InGaSSe, Mg substituting for In in a sheet, 1 in 9 by DFT-PBE -> substitution energy -0.21 eV
Y4Ge3 (yttrium germanide) (I-43d, cubic), As incorporated on the Ge sublattice (As_Ge), 16.7% As by r2SCAN+rVV10 -> density of states within about 0.4 eV of the Fermi energy 0.600 states/eV per atom
AuCuSb2 (gold copper antimonide) (P-3m1, trigonal) by PET-OMAD-S (machine-learned potential) (remark: without LO-TO splitting) -> maximum zone-center phonon frequency (no LO-TO splitting) 195 cm^-1
Nb6O3Si2C (C2, monoclinic) by DFT-PBEsol -> C–neighbour distance averaged over the 6 closest atoms 2.290 Å, Si–neighbour distance averaged over the 6 closest atoms 2.500 Å
TiTaAl6 (Cmmm), neutral Ta vacancy, 32-atom cell, from the pure elements by DFT-PBE (remark: doubtful: it includes the strain energy of another functional's geometry) -> energy of formation 2.00 eV
VSe2 (vanadium selenide) (P-3m1, trigonal) by PBE+D3(BJ) -> lattice parameter along the a axis 3.303 Å, c-axis lattice parameter 5.973 Å, crystallographic density Dx 6.148 g cm⁻³, mean nearest-neighbor separation 2.473 Å, average spacing between adjacent layers 5.973 Å; vs observed: a = 3.36, c = 6.13 Å (CdI2 type (C6))
ordered Sn0.25Si0.25Ge0.5 (R3m, rhombohedral), In incorporated on the Si sublattice (In_Si), 1 in 7 by DFT-PBE (remark: doubtful) -> density of states within about 0.4 eV of the Fermi energy 0.136 states/eV per atom
ordered NaBiS1.5Te0.5 (Cm, monoclinic), (010) slab, 6.3 Å film by DFT (LDA) (remark: doubtful: it includes the strain energy of another functional's geometry) -> surface energy γ 0.69 J m-2
CrTe, (10-10) film, about 10 Å thick, with S for the outermost Te by r2SCAN+rVV10 -> density of states within about 0.2 eV of the Fermi energy 0.333 states/eV per atom, spin polarisation in the vicinity of the Fermi level 94.71 %, largest on-site spin moment 3.941 μ_B
Sr2RuSnO6 (strontium ruthenium tin oxide) (I4/m, tetragonal) by DFT-PBEsol -> lattice parameter along the a axis 5.580 Å, c-axis lattice parameter 8.107 Å
Bi2ScSbS3Te3 (Cm, monoclinic) by optB88-vdW -> enthalpy of formation -0.67 eV atom⁻¹
ordered Mg0.5Zn0.5 (P6_3/mmc, hexagonal), neutral antisite Zn on the Mg sublattice (Zn_Mg) (6-fold site), 36-atom cell by DFT-PBEsol -> density of states within about 0.4 eV of the Fermi energy 0.308 states/eV per atom
intermetallic Fe3Co2Ni (Cmmm, orthorhombic) by EAM (force field) (remark: doubtful: it relaxed to a cell whose proportions differ from the given one's by over 8%; without LO-TO splitting) -> maximum zone-center phonon frequency (no LO-TO splitting) 310 cm^-1
Bi3SbTe6 (Pm), sheet, 1 layer by DFT (LDA) (remark: doubtful: it includes the strain energy of another functional's geometry) -> enthalpy of formation -0.13 eV atom⁻¹
orthorhombic PtSi (Pnma) by DFT-PBE -> density of states within about 0.4 eV of the Fermi energy 0.240 states/eV per atom
Sr2HfTiO6 (I4/m), (100) surface, 5.7 Å film by DFT-PBE -> surface energy γ 0.89 J m-2